Simulation summary

- SiC (space group Imm2), -4.5% (001) biaxial strain, out-of-plane dimension fixed: DFT-PBE mean nearest-neighbor separation 1.719 Å, d_min(C–first shell) 1.557 Å, distance from carbon to the furthest atom in its first coordination sphere 1.573 Å